First-principles data

Within r²SCAN, a neutral vacancy on the P sublattice (V_P) in SrPd2P4 (Fddd, orthorhombic) (P-rich) is found to have an E_form of 1.62 eV.
A neutral vacancy on the Ge sublattice (V_Ge) in LaIrGe3 (I4mm, tetragonal) (2a position, fractional coordinates 0, 0, 0.58, germanium-rich environment) was studied in r²SCAN, where its E_form equals 1.88 eV.
A neutral vacancy on the Bi sublattice (V_Bi) in BiSb3Te6 (R-3m, rhombohedral) (Bi-rich) was studied in r²SCAN+rVV10, where its E_form equals 1.05 eV.
Within r²SCAN, a neutral In vacancy in InO (I4/mmm) (In-rich) is found to have an E_form of 5.35 eV.